PET-OMat-S (machine-learned potential) run on Mn2CoZn (P4mm), +1.5% equibiaxial strain in (100) finished: lowest optical phonon at the zone centre (negative if imaginary) = 143.3 cm⁻¹
DFT-HSE06 run on La4Ag3Zn (P4/mmm), at 8 GPa finished: lowest optical phonon at the zone centre (negative if imaginary) = 46.34 cm⁻¹
PET-MAD-S 1.6 (machine-learned potential) run on CsRbLi2S2 (P4mm) finished: lowest optical phonon at the zone centre (negative if imaginary) = 65.96 cm⁻¹
PET-OMat-S (machine-learned potential) run on Ga2AlInAs3Sb (Cm) finished: lowest optical phonon at the zone centre (negative if imaginary) = 60.61 cm⁻¹
DFT-r2SCAN run on Cd2Zn2SeTe3 (R3m) finished: lowest optical phonon at the zone centre (negative if imaginary) = 28.79 cm⁻¹, mean lattice thermal conductivity at 300 K = 5.288 W/(m K), lattice thermal conductivity across the c axis at 300 K = 5.683 W/(m K), mean lattice thermal conductivity at 300 K with a single isotope of each element = 5.411 W/(m K)
DFT-PBEsol run on elemental silicon (Si) (P21/m), at 6 GPa finished: lowest optical phonon at the zone centre (negative if imaginary) = -37.78 cm⁻¹
PET-OMat-S (machine-learned potential) run on BaO2 (Cmcm) (remark: doubtful: it relaxed to a cell whose proportions differ from the given one's by over 8%) finished: lowest optical phonon at the zone centre (negative if imaginary) = 89.55 cm⁻¹
r²SCAN+D3(BJ) run on Ta2Se (P4/nmm), +2% biaxial strain in the (001) plane finished: lowest optical phonon at the zone centre (negative if imaginary) = 45.66 cm⁻¹